Simulation summary

* CH3NH(a) → CH2NH(a) + H(a) on NiSi(111)-Ni/Si: r2SCAN+rVV10//rev-vdW-DF2 (remark: not checked against measurements) reaction energy (each species adsorbed separately) -0.60 eV
* V_O in a-In-Ga-Zn-O (In:Ga:Zn = 4:2:3), simulation cell of 168 atoms, sample ID 6: r2SCAN + transition-state theory (remark: a learned potential made the glass; not checked against measurements; corrected for the glass's own relaxation) log10 of the defect's diffusivity in cm²/s (at 100 °C, Fermi level at the conduction band minimum, with trapping at charge 0) -19.9, log10 of the defect's diffusivity in cm²/s (at 200 °C, Fermi level at the conduction band minimum, with trapping at charge 0) -16.1, log10 of the defect's diffusivity in cm²/s (at 300 °C, Fermi level at the conduction band minimum, with trapping at charge 0) -13.6, log10 of the defect's diffusivity in cm²/s (at 400 °C, Fermi level at the conduction band minimum, with trapping at charge 0) -11.9
* low-density amorphous structure of InGaZnO4 at 5.53 grams per cubic centimetre, O atom (bonded to 1 In and 2 Ga; 3.68 Å from the defect) at interstitial H (charge -1; as H on metal; nearest metals Zn at 1.7 Å, In at 1.9 Å, Zn at 2.9 Å, In at 2.9 Å and In at 3.4 Å): r2SCAN (remark: such values missed their lab check; a learned potential made the glass; usually not the lowest form at this charge) quadrupole coupling C_Q of ¹⁷O 5.73 MHz, field-gradient asymmetry η 0.32
* Ge(100)-(2×1), with one OH and one H on each dimer, and every OH on the same side of the row, band of the skeletal bend at Hf bonded to three N and O (mixed with the motion of the slab's own bonds; Hf-O stretch of O bonded to Ge and Hf; one mode per cell) at the reacting site after the step O-H* + Hf(NEtMe)4 → O-Hf(NEtMe)3* + HNEtMe, 1.3 nm² cell: PBEsol (remark: the product may have lower forms) harmonic wavenumber 313 cm-1
* gaseous Ti(CH2SiMe3)Cl3: PBE0-D3(BJ) dipole moment 2.54 D, HOMO energy -8.22 eV, calculated HOMO-LUMO gap 5.32 eV, zero-point energy 370.0 kJ/mol, standard entropy at 298 K 526 J/(mol K), harmonic wavenumber of the strongest infrared band 864 cm-1
* gas-phase dissociation Te(SMe)2 → Te(SMe) + SMe: CCSD(T)//ωB97X-D3(BJ) (remark: not checked against measurements) bond dissociation energy at 0 K 2.11 eV
* dissociation of rearranged MnI3⁺ into MnI2 and I⁺ in the gas phase: ωB97M-V//ωB97X-D3(BJ) (remark: not checked against measurements; includes a large, rough spin-orbit shift) dissociation energy at 0 K 2.49 eV
* gaseous CoOF2, name: difluorooxocobalt: ωB97M-V//ωB97X-D3(BJ) electronic energy of the sextet relative to the quartet 0.16 eV
* the gas-phase ligand exchange Ni(CH2CHCH2)2 + BH3 → NiH(CH2CHCH2) + BH2CH2CHCH2: PBE0-D3(BJ)//ωB97X-D3(BJ) (remark: not checked against measurements) reaction enthalpy at 298 K 115.4 kJ/mol
* the reaction CHCHCCHCH* → CHCHCCH* + CH* on Co/Si-terminated CoSi2(110): rev-vdW-DF2 (remark: this method missed its lab check) activation barrier from the adsorbed reactant 1.81 eV
* H interstitial in amorphous In-Ga-Zn-O (In:Ga:Zn = 4:1:1), site-averaged, Fermi level at the conduction band minimum (n-type limit), ½H2 reference: HISS (remark: a learned potential made the glass; not checked against measurements) formation energy (charge +1) -0.61 eV, formation energy (charge -1, counting only the hydride at -1) 0.89 eV
* clean Si(100)-p(2×2) with buckled dimers, recoil ejection of Si from the surface, kick along the outward normal to the Si atom, which has 4 Si-Si bonds to the surface and lies 1.46 Å below the highest atom, 1.18 nm² cell at 0 K, one trajectory after a recoil of 10.49 eV: r2SCAN molecular dynamics kinetic energy of the Si along the normal (at 58.78 fs) 2.45 eV, kinetic energy of the Si along the normal (at 72.53 fs) 1.65 eV, kinetic energy of the Si along the normal (at 89.35 fs) 1.07 eV, kinetic energy of the Si along the normal (at 109.74 fs) 0.76 eV
* free pair of neutral nickel and tin atoms, lowest potential curve found, separated-atom asymptote set to zero: scalar-relativistic ωB97M-V (remark: not checked against measurements) interaction energy (0.3 Å apart) 8729.9 eV, interaction energy (0.35 Å apart) 5874.7 eV, interaction energy (0.4 Å apart) 4096.6 eV, interaction energy (0.45 Å apart) 2954.7 eV, interaction energy (0.5 Å apart) 2117.4 eV, interaction energy (0.6 Å apart) 1121.4 eV
* free pair of neutral oxygen and manganese atoms, lowest potential curve found, separated-atom asymptote set to zero: scalar-relativistic PBE0 (remark: not checked against measurements) interaction energy (0.9 Å apart) 35.38 eV, interaction energy (1 Å apart) 19.65 eV, interaction energy (1.1 Å apart) 10.04 eV, interaction energy (1.2 Å apart) 3.689 eV, interaction energy (1.3 Å apart) -0.391 eV, interaction energy (1.4 Å apart) -2.632 eV
* In-Zn-O in the amorphous phase (In:Zn at. ratio 1:3), Zn atom (bonded to 4 O; 3.64 Å from the defect) at an O vacancy (charge 0; the missing O was bonded to 2 In and 2 Zn; nearest metals In at 1.4 Å, Zn at 2.1 Å, In at 2.7 Å, Zn at 3.2 Å and Zn at 3.3 Å): LAK on r2SCAN geometries (remark: such values missed their lab check; a learned potential made the glass; includes a lasting rearrangement of the glass) quadrupole coupling C_Q of ⁶⁷Zn -25.1 MHz
* gas-phase reaction Si(CH3)3(OC(CF3)(CHC(CF3)(O))) → Si(CH3)2(OC(CF3)(CHC(CF3)(O))) + CH3: ωB97M-V//PBE0-D3(BJ) reaction enthalpy at 298 K 152.2 kJ/mol
* tetragonal P42/nmc ZrO2 with Al and V substituting 9.38% and 9.38% of the cations, respectively, stress-free, Zr26Al3V3O64 SQS supercell, one configuration: r2SCAN+rVV10 (remark: not checked against measurements; the tetragonal cell is distorted, and is tetragonal only on average) shortest edge of the pseudocubic cell 5.020 Å, middle edge of the pseudocubic cell 5.024 Å, longest edge of the pseudocubic cell 5.255 Å
* gas-phase dissociative attachment (e + GeH2(NH2) → NH2⁻ + GeH2): r2SCAN-D4//ωB97X-D3(BJ) (remark: not checked against measurements) thermochemical threshold energy at 0 K 2.11 eV
* SiO2/Si(001), Si dangling bond (backed by three Si, a centre of the Pb family) near the interface, 0.9 Å into the Si from interface 1, total charge +1, reaction: Si-H + H on an anion → bare Si + H2: r2SCAN + transition-state theory with a kT/h prefactor (remark: one path at one site in one model; the H2 is bound to the site; may include a change elsewhere in the stack; the same calculation in HSE06 missed its lab check) log10 of the zero-point-corrected reverse rate per second (at 125 °C) 8.1, log10 of the zero-point-corrected reverse rate per second (at 400 °C) 10.3
* CrB-type ZrSi, (101) single crystal, transport along [10-1], fully diffuse surface scattering (p = 0): r2SCAN + a Boltzmann size-effect model (remark: not checked against measurements; its bulk resistivity comes from a calculation that missed its lab check) thin-film resistivity at 295 K (5 nm thick) 28.9 μΩ cm, thin-film resistivity at 295 K (10 nm thick) 21.4 μΩ cm, thin-film resistivity at 295 K (20 nm thick) 17.2 μΩ cm
* zinc-blende Si0.5Ge0.5 (space group F-43m, cubic), point defect Tc(Si), ordered-alloy cell, N↑ − N↓ equivalent to 1 μB with defect charge 0 and 0 μB with defect charge -1: HSE06 (remark: such energies were too low in their lab check) vertical emission energy if radiative (electron capture at charge 0) 0.60 eV, vertical photoionization energy (electron release from charge -1) 0.72 eV, vertical emission energy if radiative (hole capture at charge -1) 0.37 eV, vertical photoionization energy (hole release from charge 0) 0.49 eV
* Cl-terminated (-111) surface of monoclinic HfO2 with 9.2 Cl atoms per nm², reaction Hf(HCOO)3* + Cl* + HCOOH(g) → Hf(HCOO)4* + HCl(g) at a top Hf atom (originally bonded to 4 O and 3 Cl), in-plane supercell area: 1.31 nm2: RPBE//r2SCAN+rVV10 (remark: not checked against measurements; includes the strain of a crowded layer; may include a rearrangement of the surface) reaction energy of the ligand's uptake -0.36 eV
* wurtzite CdS (space group P63mc), interstitial W, in the growth that favours it most, with chemical potentials relative to the elements of 0 eV for W: r2SCAN+rVV10 with HSE06 band edges (remark: a lower state may be missing; an unsure finite-size correction; not checked against measurements) formation energy with Fermi level at valence band top (charge +5) 1.07 eV, formation energy with Fermi level at valence band top (charge +4) 0.88 eV, formation energy with Fermi level at valence band top (charge +3) 0.54 eV, formation energy with Fermi level in mid gap 3.88 eV
* amorphous HfF4, reaction HfCl* + 3 F* → Hf vacancy + HfF3Cl(g) at a top Hf atom (originally bonded to 6 F), 1.39 nm² cell: ωB97M-V//r2SCAN+rVV10 (remark: not checked against measurements; one site of one small amorphous model) desorption energy of the etch product 3.06 eV